DFT results

monoclinic HfO$_{2}$, defect pair of substitutional S on the O site and substitutional Ba on the Hf site
functional: DFT-r2SCAN
remark: Ba_Hf–S_O(+4) may not be converged
metastable transition level (4+/3+) above E$_{v}$: 1.38 eV